DFT results

r2SCAN+rVV10 run on calcium-doped Hf0.5Zr0.5O2 in the polar Pca2_1 phase, Ca on 6.25% of cation sites with compensating V_O on 3.12% of O sites, fully relaxed (zero stress), one Hf15Zr15Ca2O62 SQS realization, single ferroelectric domain, Voigt axes 1 ∥ long lattice vector and 3 ∥ P counted from fluorite (remark: not checked against measurements) finished: piezoelectric constant d33 = -1.9 pm/V, piezoelectric constant d31 = -0.5 pm/V, piezoelectric constant d32 = -3.4 pm/V, piezoelectric constant d15 = -1.8 pm/V, piezoelectric constant d24 = 7.1 pm/V, piezoelectric constant d33,f of a clamped film (along c) = -3.22 pm/V
DFT (LDA) run on wurtzite AlN with Zn on 33.3% of the cation sites and Ta on 16.7% of the cation sites, stress-free, one quasi-random Al24Zn16Ta8N48 cell, single domain (remark: the same calculation in r2SCAN+rVV10 missed its lab check; linear only in small strains) finished: piezoelectric constant d33 = 19.0 pm/V, piezoelectric constant d31 = -6.5 pm/V, piezoelectric constant d15 = -3.3 pm/V, piezoelectric constant d33,f of a clamped film (along c) = 11.52 pm/V
DFT-PBEsol run on wurtzite Ga0.75Sc0.25N with In on 4.17% of the cation sites, stress-free, one quasi-random Ga34Sc12In2N48 cell, single domain (remark: the same calculation in r2SCAN+rVV10 missed its lab check) finished: piezoelectric constant d33 = 9.4 pm/V, piezoelectric constant d31 = -3.9 pm/V, piezoelectric constant d15 = -3.7 pm/V, piezoelectric constant d33,f of a clamped film (along c) = 5.89 pm/V
DFT-r2SCAN run on Pca2_1 HfO2:Al with 6.25% Al on the cation sublattice and 1.56% compensating plus 1.56% uncompensated V_O on the O sublattice, fully relaxed (zero stress), one Hf30Al2O62 SQS realization, single ferroelectric domain, Voigt axes 1 ∥ long lattice vector and 3 ∥ P counted from fluorite (remark: not checked against measurements) finished: piezoelectric constant d33 = -2.3 pm/V, piezoelectric constant d31 = -6.5 pm/V, piezoelectric constant d32 = -0.9 pm/V, piezoelectric constant d15 = -9.5 pm/V, piezoelectric constant d24 = 10.2 pm/V, piezoelectric constant d33,f of a clamped film (along c) = -4.01 pm/V
DFT-r2SCAN run on orthorhombic Pca2_1 HfO2:Ce with Ce on 6.25% of cation sites and the dopants put into adjacent cation planes in turn, the planes normal to the polar phase's c axis, 0 GPa, relaxed Hf30Ce2O64 supercell, single domain, 1-axis on the long axis, 3-axis on the polarization vector as defined from cubic fluorite (remark: not checked against measurements) finished: piezoelectric constant d33 = -1.9 pm/V, piezoelectric constant d31 = -3.8 pm/V, piezoelectric constant d32 = -1.7 pm/V, piezoelectric constant d15 = -3.0 pm/V, piezoelectric constant d24 = 6.7 pm/V, piezoelectric constant d33,f of a clamped film (along c) = -3.49 pm/V
DFT-HSE06 run on polar orthorhombic (space group No. 29) ZrO2 co-substituted with Al (6.25% of cation sites) and Si (3.12% of cation sites) plus compensating O-site vacancies (1.56% of O sites), fully relaxed (zero stress), one Zr29Al2SiO63 SQS realization, single ferroelectric domain, Voigt axes 1 ∥ long lattice vector and 3 ∥ P counted from fluorite (remark: not checked against measurements; the polar phase is strongly distorted) finished: piezoelectric constant d33 = -1.4 pm/V, piezoelectric constant d31 = -2.6 pm/V, piezoelectric constant d32 = -2.5 pm/V, piezoelectric constant d15 = -9.7 pm/V, piezoelectric constant d24 = 11.2 pm/V, piezoelectric constant d33,f of a clamped film (along c) = -2.92 pm/V
DFT-HSE06 run on ZrO2 (polar orthorhombic, No. 29) doped with Ca and W on 6.25% and 6.25% of the cation sites respectively, fully relaxed (zero stress), one Zr28Ca2W2O64 SQS realization, single ferroelectric domain, Voigt axes 1 ∥ long lattice vector and 3 ∥ P counted from fluorite (remark: not checked against measurements) finished: piezoelectric constant d33 = -2.2 pm/V, piezoelectric constant d31 = -9.2 pm/V, piezoelectric constant d32 = -2.5 pm/V, piezoelectric constant d15 = -6.2 pm/V, piezoelectric constant d24 = 7.5 pm/V, piezoelectric constant d33,f of a clamped film (along c) = -4.81 pm/V
DFT-HSE06 run on Na-Al co-doped wurtzite ZnO with 4.17% Na and 4.17% Al on the cation sites, stress-free, Zn44Na2Al2O48 SQS supercell, one configuration, monodomain (remark: the same calculation in r2SCAN+rVV10 missed its lab check) finished: piezoelectric constant d33 = 10.0 pm/V, piezoelectric constant d31 = -4.8 pm/V, piezoelectric constant d15 = -9.9 pm/V, piezoelectric constant d33,f of a clamped film (along c) = 5.42 pm/V